Crystal & Space group & Functional & Result \\
\hline
Sc6InN7 & R-3, rhombohedral & DFT (r2SCAN) & crystal density 4.954 g/cm^3; average nearest-neighbor distance 2.210 Å; a 8.457 Å; unit cell dimension c 7.835 Å; mean In-site bond distance (CN = 6) 2.322 Å \\
thallium tin trichloride & R-3, rhombohedral & rVV10 & average volume per atom 31.7 Å³/atom \\